Calculated properties

PBE0 run on Zr4Sm2Sr3F28 (space group #8) (remark: 4f moments left out) finished: net magnetic moment μ = 0.00 μB per atom